{"formula": "Si vacancy near the interface of nitrided SiO2 on Si(110)", "case": "8.4 Å into the Si from interface 1, Si coordination 4", "xc": "hybrid DFT (HSE06)", "remark": "one site in one model; this method missed its lab check", "transition level above valence band of Si (+1/0) [eV]": 0.08, "transition level below conduction band of Si (+1/0) [eV]": 1.05, "transition level above valence band of amorphous SiO2 (+1/0) [eV]": 3.55, "transition level below conduction band of amorphous SiO2 (+1/0) [eV]": 3.92, "transition level above valence band of Si (0/-1) [eV]": 0.77, "transition level below conduction band of Si (0/-1) [eV]": 0.35}
{"formula": "Si-site P complexed with H in the vicinity of the Si(001)–Si4O5N2 interface", "case": "7.7 Å from interface 1 on the Si side", "xc": "DFT (r2SCAN)", "remark": "one site in one model; its depth differs with its charge; the same calculation in HSE06 missed its lab check", "transition level above valence band of Si (+2/0) [eV]": 0.04}
{"formula": "complex of one nitrogen vacancy and 2 hydrogen atoms near the interface of Si2N2O on Si(001)", "case": "0.2 Å from interface 1 on the Si side", "xc": "TASK", "remark": "one site in one model; the same calculation in HSE06 missed its lab check", "transition level above valence band of Si (0/-1) [eV]": 0.73}
{"formula": "a Si vacancy near the interface of HfO2/SiO2 on Si(110)", "case": "4.4 Å into the Si from interface 4, the lower (110) face of Si against SiO2, at a site bonded to 4 Si", "xc": "HISS", "remark": "one site in one model; a nearby site is lower; a lower state of another sort isn't counted; a broken-symmetry spin state; the same calculation in HSE06 missed its lab check", "transition level above valence band of Si (+1/0) [eV]": 0.20, "transition level above valence band of Si (0/-1) [eV]": 1.07}
{"formula": "interstitial H near the Si(111)/Si3N4 interface", "case": "distance to interface 1 = 5.4 Å, in a-Si3N4, CN(N) = 1 at q = +1, CN(Si) = 1 at q = -1", "xc": "HISS", "remark": "one site in one model; its depth differs with its charge; the same calculation in HSE06 missed its lab check", "transition level above valence band of Si (+1/-1) [eV]": 1.17}